Calculated properties

crystal  system  method  remark  result
polar Pca2₁ HfO2 with cation-site fractions of 6.25% La and 6.25% Nb  (001) film at -2% biaxial strain, one quasi-random Hf28La2Nb2O64 cell, uniform polarization reversal with oxygen crossing the cation planes, through Pbcm  r2SCAN+rVV10  not checked against measurements  switching barrier 131.2 meV per formula unit; energy of the reversed state relative to the start, with the dopants left in place 1.8 meV per formula unit; spontaneous polarization (half the charge switched along c) 67.2 μC/cm²
the gas-phase ligand exchange WHF5 + SiH4 → WH2F4 + SiH3F  -  r2SCAN-D4//ωB97X-D3(BJ)  not checked against measurements  reaction enthalpy at 298 K -18.0 kJ/mol
m-HfO2  (Zr_Hf–La_Hf) defect complex, charge +1, spin 1, about C1 symmetry, nucleus: Hf with 7 O at 2.02 to 2.45 Å, 5.06 Å from the atom with the most spin  DFT-HSE06  the isotropic part lacks core polarization  principal ¹⁷⁷Hf hyperfine value (smallest in size) -10.7 MHz; principal ¹⁷⁷Hf hyperfine value (middle in size) -11.3 MHz; principal ¹⁷⁷Hf hyperfine value (largest in size) -12.5 MHz
amorphous indium gallium zinc oxide with an atomic ratio of In:Ga:Zn = 10:1:1  In atom (with a share of the trapped electrons; neighbours O at 2.15, 2.16, 2.26 and 2.28 Å; nearest metal In at 3.10 Å; 4.09 Å from the defect) at interstitial H (charge -1; as a hydroxyl; nearest metals In at 2.7 Å, In at 2.8 Å, Zn at 2.9 Å, In at 3.2 Å and In at 3.3 Å)  LAK on r2SCAN geometries  such values missed their lab check, which had only other elements; a learned potential made the glass; it may ionize in a larger cell; metals trap two of the electrons, and in HSE06 such forms are almost never as stable as charge +1  quadrupole coupling C_Q of ¹¹⁵In -187 MHz; field-gradient asymmetry η 0.55
one Re atom on a substrate-free GaS single layer with an isolated S vacancy in the uppermost S plane  -  RPBE on r2SCAN+rVV10 geometries  not checked against measurements; the top is a crossing of two electronic states; a trap on the path costs more to leave; from below, a trap on the path costs more to leave; the highest hop lies on one face, not in the crossing; leaving the opening costs more  barrier to pass through the sheet from where it lands (from above) 2.93 eV; barrier to pass through the sheet from where it lands (from below) 0.43 eV
AlN  Al_N defect, net spin 1 μB at charge +3 and 0 μB at charge +2, in a metastable form at charge +2  DD-r2SCAN  one charge is never the lowest (negative U)  transition level above valence band (+3/+2) 3.11 eV; transition level below conduction band (+3/+2) 3.54 eV
uncoated TiN(100) substrate  ordered monolayer of the phosphonic acid C12H24F3O3P (R-PO(OH)2 → RPO3H* + ½ H2, R = 12,12,12-trifluorododecyl), 4.48 molecules per nm², 2 per cell  optB88-vdW on rev-vdW-DF2 geometries  not checked against measurements; noisy by about 0.05 eV  work function of the uncoated surface 3.18 eV
the gas-phase protolysis MgCp2 + HCl → MgCpCl + CpH  -  PBE0-D3(BJ)//ωB97X-D3(BJ)  the same calculation in ωB97M-V missed its lab check on activation energies; a lower saddle may exist  activation enthalpy at 298 K (from separated reactants, singlet path) 10.9 kJ/mol